First-principles data

| crystal | system | method | remark | decadic logarithm of the forward rate coefficient in s⁻¹ at 200 °C | decadic logarithm of the forward rate coefficient in s⁻¹ at 300 °C | decadic logarithm of the forward rate coefficient in s⁻¹ at 400 °C | log10 of the site-normalized backward rate constant in s⁻¹ at unit coverages, 300 °C | log10 of the fraction of gas-phase collisions with the surface that lead to reaction at 300 °C |
|---|---|---|---|---|---|---|---|---|
| reaction Ru(Me-amd)2(CO)2* → Ru(Me-amd)(CO)2* + Me-amd* on Ru(0001) | Me-amd: N,N'-dimethylacetamidinate | harmonic transition-state theory on r²SCAN+rVV10//rev-vdW-DF2 | the same calculation in rev-vdW-DF2 missed its lab check on barriers; DFT didn't follow the whole path | 11.6 | 11.9 | 12.1 | -3.8 | 0.0 |